Simulation summary

Task: estimate the r²SCAN+U result for Cr$_2$Cu$_5$O$_{10}$ (P$\bar{1}$, No. 2).
Answer: nearest neighbours (Cr–O) 1.63 Å and nearest neighbours (Cu–O) 1.90 Å

Q: What does r²SCAN give for half-Heusler SnInLi?
A: The nearest neighbours (In–Sn) is 2.91 Å and the nearest neighbours (Li–In) is 2.91 Å.

Q: What does r²SCAN give for Al$_5$Zn$_4$ (I4/mmm, No. 139)?
A: The nearest neighbours (Zn–Zn) is 2.73 Å and the nearest neighbours (Zn–Al) is 2.77 Å.

Task: estimate the r²SCAN+U result for NaTl2Ni2F7 (I4/mmm).
Answer: nearest neighbours (Ni–F) 1.96 Å, nearest neighbours (Na–F) 2.75 Å and nearest neighbours (Tl–F) 2.83 Å

Task: estimate the r²SCAN+rVV10 result for CuK$_2$Cl$_3$F (Amm2, No. 38).
Answer: nearest neighbours (Cu–F) 1.92 Å, nearest neighbours (Cu–Cl) 2.23 Å and nearest neighbours (K–F) 2.78 Å

Task: estimate the r²SCAN result for LaMgPdGa2 (Imm2).
Answer: nearest neighbours (Pd–Ga) 2.51 Å, nearest neighbours (Mg–Pd) 2.60 Å and nearest neighbours (La–Ga) 3.26 Å

Task: estimate the r²SCAN+rVV10 result for SnHgCs$_2$Cl$_6$ (Fm$\bar{3}$m, No. 225).
Answer: nearest neighbours (Hg–Cl) 2.66 Å, nearest neighbours (Sn–Cl) 2.73 Å and nearest neighbours (Cs–Cl) 3.81 Å

Task: estimate the r²SCAN+rVV10 result for C$_{14}$H$_{15}$N$_3$ (P$\bar{1}$, No. 2).
Answer: nearest neighbours (C–H) 1.08 Å, nearest neighbours (C–N) 1.16 Å and nearest neighbours (C–C) 1.37 Å

Task: estimate the r²SCAN+rVV10 result for HfSbTe4 (C2/m).
Answer: nearest neighbours (Hf–Te) 2.88 Å and nearest neighbours (Sb–Te) 2.99 Å

Q: What does r²SCAN+U give for Na2GaVF8 (Cmmm)?
A: The nearest neighbours (Ga–F) is 1.82 Å, the nearest neighbours (V–F) is 1.87 Å and the nearest neighbours (Na–F) is 2.21 Å.

Q: What does r²SCAN+rVV10 give for ThAg$_2$Br$_6$ (Pnnm, No. 58)?
A: The nearest neighbours (Ag–Br) is 2.82 Å and the nearest neighbours (Th–Br) is 2.85 Å.

Q: What does r²SCAN give for PdNiV (Pmmn, No. 59)?
A: The nearest neighbours (V–Ni) is 2.40 Å and the nearest neighbours (V–Pd) is 2.61 Å.

Task: estimate the r²SCAN result for Al$_{10}$Rh$_2$Ca (Cmcm, No. 63).
Answer: nearest neighbours (Rh–Al) 2.57 Å, nearest neighbours (Al–Al) 2.66 Å and nearest neighbours (Ca–Al) 3.16 Å

Task: estimate the r²SCAN result for AuAgZr$_2$ (Pmma, No. 51).
Answer: nearest neighbours (Zr–Au) 2.87 Å and nearest neighbours (Ag–Ag) 2.88 Å

Task: estimate the r²SCAN result for AlIn$_2$Au$_8$ (C2/m, No. 12).
Answer: nearest neighbours (Au–Al) 2.56 Å and nearest neighbours (Au–In) 2.78 Å

Task: estimate the r²SCAN+rVV10 result for TbTl$_2$KBr$_6$ (R3, No. 146).
Answer: nearest neighbours (Tb–Br) 2.79 Å, nearest neighbours (K–Br) 3.13 Å and nearest neighbours (Tl–Br) 3.26 Å